Computed values

Within DFT-PBEsol, In3Ni7(010) surface in C2/m, No. 12 (5.7 Å thick layer) is found to have a specific surface energy of 1.75 J/m².
Al2W3Ti3(10-10) surface in R32, No. 155 (10.2 Å thick layer) was studied in DFT-HSE06 (remark: doubtful: it includes the strain energy of another functional's geometry), where its specific surface energy equals 2.42 J/m².
Within DFT-PBEsol, double perovskite WNiCa2O6(010) surface (8.3 Å thick layer) is found to have a specific surface energy of 1.36 J/m².
SnIn4Te5(100) surface in I4/mmm, No. 139 (6.6 Å thick layer) was studied in optB88-vdW (remark: doubtful: it includes the strain energy of another functional's geometry), where its specific surface energy equals 0.43 J/m².
Within DFT-PBEsol, Pt3RhRu4(110) surface in P4mm, No. 99 (5.7 Å thick layer) is found to have a specific surface energy of 2.93 J/m².
AlCuAg2(110) surface in P4mm, No. 99 (4.3 Å thick layer) was studied in DFT-HSE06 (remark: doubtful: it includes the strain energy of another functional's geometry), where its specific surface energy equals 1.06 J/m².
Within DFT-r2SCAN, AlAu(101) surface in P4/nmm, No. 129 (8.8 Å thick layer) is found to have a specific surface energy of 1.15 J/m².
thallium gallium diselenide(100) surface in I4/mcm, No. 140 (8.0 Å thick layer) was studied in DFT-r2SCAN, where its specific surface energy equals 0.20 J/m².
The (100) surface of ScSeS in P-1 (11.2 Å film) was studied in HSE12 (remark: doubtful: it includes the strain energy of another functional's geometry), where its specific surface energy equals 0.68 J/m².
Within DFT-HSE06, the (100) surface of BaLaAu4 in I-4m2 (4.2 Å film) (remark: doubtful: it includes the strain energy of another functional's geometry) is found to have a specific surface energy of 0.70 J/m².
Within DFT-PBEsol, the (010) surface of Rh5Sn in Cmmm (5.8 Å film) is found to have a specific surface energy of 2.84 J/m².
Within r2SCAN+SOC, ScYN2(10-10) surface in R-3m, No. 166 (5.7 Å thick layer) (remark: doubtful: it includes the strain energy of another functional's geometry) is found to have a specific surface energy of 2.84 J/m².
Within MACE-MPA-0 (machine-learned potential), BiSrAs(001) surface in Cmcm, No. 63 (4.3 Å thick layer) is found to have a specific surface energy of 0.35 J/m².
PtSn4-type Sn4Ir(010) surface (11.5 Å thick layer) was studied in DFT-PBEsol, where its specific surface energy equals 0.69 J/m².
The (10-10) surface of PdAu3Cu2In3 in P-62m (6.6 Å film) was studied in DFT-HSE06 (remark: doubtful: it includes the strain energy of another functional's geometry), where its specific surface energy equals 1.00 J/m².
Within OFR2, Ni2CoSe4(010) surface in C2/m, No. 12 (9.0 Å thick layer) (remark: doubtful: it includes the strain energy of another functional's geometry) is found to have a specific surface energy of 0.57 J/m².
Within DFT-PBEsol, the (101) surface of Hf4CoAg in P4/mmm (9.1 Å film) is found to have a specific surface energy of 2.18 J/m².
Mn4CaGe6(100) surface in I-42m, No. 121 (9.5 Å thick layer) was studied in PET-OMat-S (machine-learned potential), where its specific surface energy equals 1.23 J/m².
tin sesquiselenide(001) surface in Pnma, No. 62 (21.4 Å thick layer) was studied in DFT-PBEsol, where its specific surface energy equals 0.12 J/m².
The (001) surface of KICl2 in C2/c (17.3 Å film) was studied in r2SCAN+D3(BJ)-ATM+SOC, where its specific surface energy equals 0.13 J/m².
Within PET-OMAD-S (machine-learned potential), the (100) surface of Pd5Zn2Si in Pbam (13.4 Å film) is found to have a specific surface energy of 1.56 J/m².
GaCu2NiSc4(11-20) surface in R-3m, No. 166 (9.1 Å thick layer) was studied in DFT-r2SCAN, where its specific surface energy equals 1.33 J/m².
CdZr(100) surface in P4/nmm, No. 129 (9.2 Å thick layer) was studied in DFT-PBEsol, where its specific surface energy equals 1.55 J/m².
Within DFT (LDA), CoScH3(100) surface in Cmcm, No. 63 (5.2 Å thick layer) (remark: doubtful) is found to have a specific surface energy of 2.18 J/m².